| Crystal | Case | Theory | Remark | Result |
|---|---|---|---|---|
| amorphous In-Zn oxide (In:Zn = 1:5) | O atom (of a hydroxyl; neighbours Zn at 1.98 Å (which has 4 O), Zn at 2.01 Å (4 O), Zn at 2.07 Å (4 O); H at 0.982 Å; 0.98 Å from the defect) at two interstitial H from a split H2 (charge 0; as one H on metal and a hydroxyl; the metals nearest to either H are Zn at 1.7 Å, Zn at 1.7 Å, Zn at 2.3 Å, Zn at 2.4 Å and Zn at 2.6 Å) | r2SCAN | such values missed their lab check; a learned potential made the glass | ¹⁷O C_Q -5.19 MHz; electric field gradient asymmetry parameter 0.62 |
| amorphous In-Ga-Zn oxide (In:Ga:Zn = 2:1:3) | O atom (bonded to 2 In and 2 Zn; 3.96 Å from the defect) at interstitial H (charge +1; as a hydroxyl; nearest metals Zn at 2.2 Å, Zn at 2.4 Å, Zn at 2.4 Å, Zn at 2.5 Å and Zn at 3.2 Å) | r2SCAN | such values missed their lab check; a learned potential made the glass; includes a lasting rearrangement of the glass | ¹⁷O C_Q 2.80 MHz; electric field gradient asymmetry parameter 0.14 |
| Ga2O3 in the amorphous state | O atom (bonded to 3 Ga; 3.25 Å from the defect) at an O vacancy with one H 2.3 Å away (charge -1; as H on metal; the missing O was bonded to 3 Ga; the metals nearest to the vacant site are Ga at 1.0 Å, Ga at 1.7 Å, Ga at 3.0 Å, Ga at 3.5 Å and Ga at 3.6 Å) | r2SCAN | such values missed their lab check; a learned potential made the glass; metals trap two of the electrons; includes a lasting rearrangement of the glass | ¹⁷O C_Q 5.11 MHz; electric field gradient asymmetry parameter 0.63 |
| amorphous indium gallium oxide with an atomic In:Ga ratio of 2:1 | O atom (bonded to 2 In and 2 Ga; 2.44 Å from the defect) at an O vacancy with one H 2.8 Å away (charge -1; as H on metal; the missing O was bonded to 2 In and 2 Ga; the metals nearest to the vacant site are In at 1.8 Å, Ga at 1.9 Å, In at 2.2 Å, Ga at 2.5 Å and Ga at 3.6 Å) | r2SCAN | such values missed their lab check; a learned potential made the glass; metals trap two of the electrons, and in HSE06 such forms are almost never as stable as charge +1; includes a lasting rearrangement of the glass | ¹⁷O C_Q -2.94 MHz; electric field gradient asymmetry parameter 0.71 |
| In-Ga-Zn oxide (amorphous, 3:2:1 metal atomic ratio) | O atom (bonded to 2 Ga and 1 Zn at 1.83 to 2.04 Å), undefected host, quenched structure no. 7 | HSE06 on r2SCAN geometries | such values missed their lab check; a learned potential made the glass | ¹⁷O C_Q 5.57 MHz |
| amorphous indium gallium oxide with an atomic In:Ga ratio of 1:2 | O atom (bonded to 1 In and 2 Ga; 2.91 Å from the defect) at interstitial H (charge -1; as H on metal; nearest metals In at 1.7 Å, In at 2.3 Å, Ga at 3.0 Å, In at 3.1 Å and Ga at 3.1 Å) | LAK on r2SCAN geometries | such values missed their lab check; a learned potential made the glass; usually not the lowest form at this charge | ¹⁷O C_Q 4.25 MHz |
| In-Ga-Zn oxide (amorphous, 1:1:2 metal atomic ratio) | O atom (bonded to 2 In and 2 Zn; to 2 In and 1 Zn without the defect; 3.17 Å from the defect) at an O vacancy holding one H (charge -1; as H on metal; the missing O was bonded to 1 In, 1 Ga and 2 Zn; nearest metals In at 1.6 Å, Ga at 1.6 Å, Zn at 2.5 Å, Ga at 2.9 Å and Zn at 2.9 Å) | r2SCAN | such values missed their lab check; a learned potential made the glass; metals trap two of the electrons, and in HSE06 such forms are almost never as stable as charge +1 | ¹⁷O C_Q -3.10 MHz; electric field gradient asymmetry parameter 0.63 |
| amorphous indium gallium oxide with an atomic In:Ga ratio of 3:1 | O atom (bonded to 2 In and 1 Ga at 1.84 to 2.14 Å), undefected host, quenched structure no. 6 | r2SCAN | such values missed their lab check; a learned potential made the glass | ¹⁷O C_Q 4.61 MHz; electric field gradient asymmetry parameter 0.23 |